First-principles data

## junction between Ge and InAlAs (25% In) grown on GaAs(110)
HSE06+SOC results
remark: this method failed a lab check: barrier for electrons
band offset CBM(second layer) − CBM(first layer): 0.0208 eV

## Ge/Cd0.125Mg0.875S on GaAs(110)
HSE06+SOC results
remark: this method failed a lab check: barrier for electrons
band offset CBM(second layer) − CBM(first layer): 0.364 eV

## junction between Si and SiGe (96.875% Ge) grown on Si₀.₂₅Ge₀.₇₅(001)
HSE06+SOC results
band offset CBM(second layer) − CBM(first layer): 0.732 eV
band offset VBM(first layer) − VBM(second layer): -0.619 eV
theoretical Eg(first layer): 0.627 eV
theoretical Eg(second layer): 0.740 eV

## junction between In₀.₇₅Al₀.₁₈₇₅Ga₀.₀₆₂₅As and In₀.₃₁₂₅Al₀.₆₈₇₅As₀.₂₅Sb₀.₇₅ grown on In₀.₈₇₅Al₀.₁₂₅As(001)
HSE06+SOC results
band offset CBM(second layer) − CBM(first layer): 1.08 eV
band offset VBM(first layer) − VBM(second layer): -0.414 eV
theoretical Eg(first layer): 0.651 eV
theoretical Eg(second layer): 1.32 eV

## junction between InAsSb (12.5% Sb) and AlSb grown on InAs₀.₈₇₅Sb₀.₁₂₅(110)
HSE06+SOC results
band offset CBM(second layer) − CBM(first layer): 1.44 eV
band offset VBM(first layer) − VBM(second layer): -0.0694 eV
theoretical Eg(first layer): 0.129 eV
theoretical Eg(second layer): 1.50 eV

## junction between SiGe (50% Ge) and Si grown on Si₀.₈₇₅Ge₀.₁₂₅(001)
HSE06+SOC results
band offset CBM(second layer) − CBM(first layer): -0.257 eV
band offset VBM(first layer) − VBM(second layer): 0.463 eV
theoretical Eg(first layer): 0.842 eV
theoretical Eg(second layer): 1.05 eV
observed: the interface of Si with Si0.5Ge0.5: conduction band offset 185 meV (Si0.5Ge0.5's edge is the higher, film, 298 K, strain-symmetrized superlattice, I-V transport), valence band offset 240 meV, or 0.24 eV (Si0.5Ge0.5's edge is the higher, film, strained, on Si0.75Ge0.25 buffer, error 60 meV, in situ x-ray photoemission)

## junction between InAlAs (75% In) and In₀.₅₆₂₅Al₀.₄₃₇₅As₀.₇₅Sb₀.₂₅ grown on In₀.₇₅Al₀.₂₅As(001)
HSE06+SOC results
band offset CBM(second layer) − CBM(first layer): 0.301 eV
band offset VBM(first layer) − VBM(second layer): -0.185 eV
theoretical Eg(first layer): 0.851 eV
theoretical Eg(second layer): 0.967 eV

## junction between GaAsSb (56.25% Sb) and AlAs grown on In₀.₁₂₅Al₀.₈₇₅As(001)
HSE06+SOC results
band offset CBM(second layer) − CBM(first layer): -0.104 eV
band offset VBM(first layer) − VBM(second layer): 1.23 eV
theoretical Eg(first layer): 0.786 eV
theoretical Eg(second layer): 1.91 eV

## junction between KNbO₃ and SrSnO₃ grown on PbSnO₃(001)
a dielectric-dependent hybrid+SOC results
remark: this method failed a lab check: barrier for electrons
band offset CBM(second layer) − CBM(first layer): 0.643 eV

## junction between Ca₀.₅Pb₀.₅Zr₀.₅Ge₀.₅O₃ and NaSbO₃ grown on Ca₀.₅Pb₀.₅Zr₀.₅Ge₀.₅O₃(001)
a dielectric-dependent hybrid+SOC results
remark: this method failed a lab check: barrier for electrons
band offset CBM(second layer) − CBM(first layer): -3.06 eV

## junction between InAsSb (12.5% Sb) and AlSb grown on GaSb(110)
HSE06+SOC results
band offset CBM(second layer) − CBM(first layer): 1.36 eV
band offset VBM(first layer) − VBM(second layer): -0.0782 eV
theoretical Eg(first layer): 0.147 eV
theoretical Eg(second layer): 1.43 eV

## In0.5625Ga0.4375As/Al0.625Ga0.375As0.4375Sb0.5625 on InP(110)
HSE06+SOC results
band offset CBM(second layer) − CBM(first layer): 0.995 eV
band offset VBM(first layer) − VBM(second layer): -0.188 eV
theoretical Eg(first layer): 0.608 eV
theoretical Eg(second layer): 1.42 eV

## junction between ZnSTe (81.25% Te) and InP grown on InP(110)
HSE06+SOC results
remark: this method failed a lab check: barrier for electrons
band offset CBM(second layer) − CBM(first layer): -0.793 eV

## junction between InGaAs (81.25% In) and InGaP (75% In) grown on InP(001)
HSE06+SOC results
band offset CBM(second layer) − CBM(first layer): 0.474 eV
band offset VBM(first layer) − VBM(second layer): 0.442 eV
theoretical Eg(first layer): 0.421 eV
theoretical Eg(second layer): 1.34 eV

## NaSbO3/LaAl0.5Sc0.5O3 on LaAl0.5Sc0.5O3(001)
a dielectric-dependent hybrid+SOC results
remark: this method failed a lab check: barrier for electrons
band offset CBM(second layer) − CBM(first layer): 3.90 eV

## GaAs0.8125P0.1875/AlP on GaAs(001)
HSE06+SOC results
band offset CBM(second layer) − CBM(first layer): -0.427 eV
band offset VBM(first layer) − VBM(second layer): 0.854 eV
theoretical Eg(first layer): 1.46 eV
theoretical Eg(second layer): 1.89 eV

## junction between InGaSb (50% In) and In₀.₆₂₅Al₀.₃₇₅As₀.₇₅Sb₀.₂₅ grown on In₀.₂₅Al₀.₇₅Sb(001)
HSE06+SOC results
band offset CBM(second layer) − CBM(first layer): -0.218 eV
band offset VBM(first layer) − VBM(second layer): 0.374 eV
theoretical Eg(first layer): 0.271 eV
theoretical Eg(second layer): 0.427 eV

## junction between InAlN (31.25% In) and AlGaN (18.75% Al) grown on GaN(0001)
HSE06+SOC results
band offset CBM(second layer) − CBM(first layer): 0.403 eV
theoretical Eg(second layer): 3.57 eV

## Zn0.375Cd0.625Se/MgSe0.75Te0.25 on MgSe0.75Te0.25(001)
HSE06+SOC results
band offset CBM(second layer) − CBM(first layer): 1.08 eV
band offset VBM(first layer) − VBM(second layer): 0.329 eV
theoretical Eg(first layer): 1.53 eV
theoretical Eg(second layer): 2.94 eV

## junction between In₀.₇₅Al₀.₁₈₇₅Ga₀.₀₆₂₅As and In₀.₆₈₇₅Al₀.₁₈₇₅Ga₀.₁₂₅As₀.₇₅Sb₀.₂₅ grown on In₀.₈₇₅Al₀.₁₂₅As(001)
HSE06+SOC results
band offset CBM(second layer) − CBM(first layer): 0.0667 eV
band offset VBM(first layer) − VBM(second layer): -0.229 eV
theoretical Eg(first layer): 0.651 eV
theoretical Eg(second layer): 0.488 eV

## junction between AlGaAs (12.5% Al) and AlAs grown on AlP(001)
HSE06+SOC results
band offset CBM(second layer) − CBM(first layer): -0.457 eV
band offset VBM(first layer) − VBM(second layer): 0.541 eV
theoretical Eg(first layer): 1.58 eV
theoretical Eg(second layer): 1.67 eV

## junction between InGaAs (56.25% In) and Al₀.₆₂₅Ga₀.₃₇₅As₀.₆₈₇₅Sb₀.₃₁₂₅ grown on In₀.₃₇₅Al₀.₆₂₅As(001)
HSE06+SOC results
band offset CBM(second layer) − CBM(first layer): 0.948 eV
band offset VBM(first layer) − VBM(second layer): 0.0210 eV
theoretical Eg(first layer): 0.625 eV
theoretical Eg(second layer): 1.59 eV

## junction between ZnCdSe (62.5% Zn) and MgSSe (12.5% Se) grown on Zn₀.₇₅Cd₀.₂₅Se(001)
HSE06+SOC results
band offset CBM(second layer) − CBM(first layer): 0.942 eV
band offset VBM(first layer) − VBM(second layer): 1.38 eV
theoretical Eg(first layer): 1.84 eV
theoretical Eg(second layer): 4.16 eV

## junction between In₀.₃₁₂₅Ga₀.₆₈₇₅As₀.₃₇₅Sb₀.₆₂₅ and AlGaSb (68.75% Al) grown on InAs(001)
HSE06+SOC results
band offset CBM(second layer) − CBM(first layer): 0.837 eV
band offset VBM(first layer) − VBM(second layer): 0.153 eV
theoretical Eg(first layer): 0.308 eV
theoretical Eg(second layer): 1.30 eV

## junction between SiGe (90.625% Ge) and GaPSb (31.25% Sb) grown on GaAs(110)
HSE06+SOC results
remark: this method failed a lab check: barrier for electrons
band offset CBM(second layer) − CBM(first layer): 0.363 eV

## junction between GaAsSb (62.5% Sb) and InAlAs (12.5% In) grown on In₀.₁₈₇₅Ga₀.₈₁₂₅As(001)
HSE06+SOC results
band offset CBM(second layer) − CBM(first layer): 0.0164 eV
band offset VBM(first layer) − VBM(second layer): 1.18 eV
theoretical Eg(first layer): 0.725 eV
theoretical Eg(second layer): 1.92 eV

## junction between Al₀.₅Ga₀.₅As₀.₈₇₅Sb₀.₁₂₅ and InAlP (43.75% In) grown on GaAs(001)
HSE06+SOC results
band offset CBM(second layer) − CBM(first layer): -0.262 eV
band offset VBM(first layer) − VBM(second layer): 0.777 eV
theoretical Eg(first layer): 1.66 eV
theoretical Eg(second layer): 2.18 eV

## Si0.09375Ge0.90625/ZnS0.4375Te0.5625 on GaAs(110)
HSE06+SOC results
remark: this method failed a lab check: barrier for electrons
band offset CBM(second layer) − CBM(first layer): 0.372 eV

## junction between InGaAs (31.25% In) and In₀.₃₇₅Al₀.₃₁₂₅Ga₀.₃₁₂₅As grown on In₀.₂₅Al₀.₇₅As(001)
HSE06+SOC results
band offset CBM(second layer) − CBM(first layer): 0.311 eV
band offset VBM(first layer) − VBM(second layer): 0.168 eV
theoretical Eg(first layer): 0.801 eV
theoretical Eg(second layer): 1.28 eV

## junction between CaSnO₃ and PbTiO₃ grown on La₀.₅Y₀.₅ScO₃(001)
a dielectric-dependent hybrid+SOC results
remark: this method failed a lab check: barrier for electrons
band offset CBM(second layer) − CBM(first layer): -0.545 eV

## junction between In₀.₃₁₂₅Ga₀.₆₈₇₅As₀.₈₁₂₅Sb₀.₁₈₇₅ and GaAsSb (43.75% Sb) grown on InP(001)
HSE06+SOC results
band offset CBM(second layer) − CBM(first layer): 0.323 eV
band offset VBM(first layer) − VBM(second layer): -0.145 eV
theoretical Eg(first layer): 0.513 eV
theoretical Eg(second layer): 0.690 eV

## junction between ZnO and MgZnO (37.5% Mg) grown on GaN(101̄0)
HSE06+SOC results
band offset CBM(second layer) − CBM(first layer): 0.477 eV
theoretical Eg(first layer): 2.47 eV
theoretical Eg(second layer): 3.33 eV